Calculated properties

GdCuSi (P6₃/mmc, No. 194) by r²SCAN → density of states within about 0.4 eV of the Fermi level 0.387 states/eV per atom, spin polarisation near the Fermi level 39.74 %, largest spin moment on one atom 6.832 μB
InBiTeSe (R3m, No. 160), 1/1 superlattice by GGA-PBEsol → shear modulus (Hill average) 23.86 GPa, Young's modulus (Hill average) 59.68 GPa, highest zone-centre vibration of the computed cell 119.5 cm⁻¹, Poisson's ratio (Hill average) 0.250, longitudinal speed of sound in a polycrystal 3.106 km/s, transverse speed of sound in a polycrystal 1.792 km/s
CuAl2-type Ta₂Ni by GGA-PBEsol (remark: doubtful: two programs disagree under PBEsol) → extinction coefficient at 589 nm 3.928, extinction coefficient at 193 nm 2.470
MgZrNi₄ (F4̄3m, No. 216) by rVV10 → formation energy -0.42 eV per atom
MgGeP₂ (R3m, No. 160) by HSE → calculated band gap 0.00 eV; vs expt.: MgGeP2 (sphalerite, F-43m): band gap 2.0 eV
TaTeSe3 (Ama2) by r²SCAN (remark: doubtful: it includes the strain energy of another functional's geometry) → formation energy -0.48 eV per atom
orthorhombic NiGe (Pnma) by r²SCAN → density of states within about 0.4 eV of the Fermi level 0.308 states/eV per atom
Ca₆Mg₂CN (P4/mmm, No. 123), 1/1 superlattice by r²SCAN → formation energy -0.19 eV per atom
TiCoNiAl₂ (Pm, No. 6), 1/1 superlattice by PBEsol+DMFT → largest lasting moment of a d shell in the paramagnet 0.460 μB, largest instantaneous moment of a d shell 1.655 μB, mass enhancement of the quasiparticles 1.496
Cr4AsP (P4/nmm), 2 + 2 superlattice by HSE (remark: not the ground state; doubtful: it includes the strain energy of another functional's geometry) → formation energy 0.14 eV per atom
Sr₂Mg₄CuAu (Amm2, No. 38), 1/1 superlattice by r²SCAN → formation energy -0.30 eV per atom
SrPt₂Ge (R3̄m, No. 166) by PET-OMat-S (machine-learned potential) → elastic constant C44 17.34 GPa, highest zone-centre vibration of the computed cell 194.1 cm⁻¹, Poisson's ratio (Hill average) 0.338, longitudinal speed of sound in a polycrystal 3.348 km/s, transverse speed of sound in a polycrystal 1.657 km/s, elastic Debye temperature 196.1 K
TiNbCoNiCu₂ (P3̄m1, No. 164), 2/2 superlattice by BEEF-vdW → density of states within about 0.4 eV of the Fermi level 0.958 states/eV per atom
Mo6MgCd (Pm-3), 1 + 1 superlattice by PET-OMat-S (machine-learned potential) → bulk modulus 180 GPa
Zn₂SiGeP₄ (Pc, No. 7), 2/2 superlattice by r²SCAN → formation energy -0.23 eV per atom
Cu₂GeSTe₂ (Imm2, No. 44) by HSE → volume 24.0 Å³ per atom
Cu₂AlGaTe₄ (Pc, No. 7), 2/2 superlattice by GGA-PBEsol → volume 26.8 Å³ per atom
MgVIrZn (F4̄3m, No. 216) by LDA → formation energy -0.24 eV per atom
TaMnNi₂ (I4/mmm, No. 139) by GGA-PBEsol → formation energy -0.22 eV per atom
SrNi₂GaSi (P4/nmm, No. 129) by GGA-PBEsol → density of states within about 0.4 eV of the Fermi level 0.679 states/eV per atom
LaZr₂Si (Cmcm, No. 63) by HISS → calculated band gap 0.00 eV
NiPtAu₂Ag₄ (Pc, No. 7), 2/2 superlattice by r²SCAN → magnetic moment 0.11 μB per atom
GdInAl2 (P4/mmm) by LDA → density of states within about 0.4 eV of the Fermi level 0.528 states/eV per atom, spin polarisation near the Fermi level -35.74 %, largest spin moment on one atom 6.933 μB
Nb5Mn (Cmmm) by GGA-PBEsol → volume 16.2 Å³ per atom
FePdNi4 (P-3m1), 1 + 1 superlattice by GGA-PBEsol → density 9.671 g/cm³, mean distance to the nearest neighbour 2.471 Å, lattice constant a 2.536 Å, lattice constant c 12.24 Å, mean distance from Pd to its 12 nearest neighbours 2.576 Å, mean distance from Fe to its 12 nearest neighbours 2.500 Å
FeCo₂Ir₂ZnGa₂ (P4/mmm, No. 123), 2/2 superlattice by r²SCAN → volume 12.6 Å³ per atom
PbSeS (P4/mbm, No. 127), 1/1 superlattice by vdW-DF2 → calculated band gap 0.00 eV
TiMnCo₄Sn₂ (P4/nmm, No. 129), 2/2 superlattice by SOGGA → volume 13.1 Å³ per atom
SnAu (P6/mmm, No. 191), 2/2 superlattice by GGA-PBEsol → density of states within about 0.4 eV of the Fermi level 0.479 states/eV per atom
PbAt₂, nanosheet by r2SCAN+rVV10 → formation energy -0.76 eV per atom
AgAuIn₄ (P3̄m1, No. 164), 4/4 superlattice by r²SCAN → density of states within about 0.4 eV of the Fermi level 0.326 states/eV per atom
rutile GeO₂ by HSE06+BSE → reflectance at 589 nm 11.30 %, refractive index at 589 nm 2.013; vs expt.: refractive index 2.05 (tetragonal, rutile)